DFT results

With HSE06+D3(BJ), we obtain for ZrSe2 (zirconium diselenide) in R3m (on the lattice of MoSe2) a calculated band gap of 0.00 eV. In the lab, unstrained ZrSe2 (P-3m1) shows a band gap of 1.2 eV.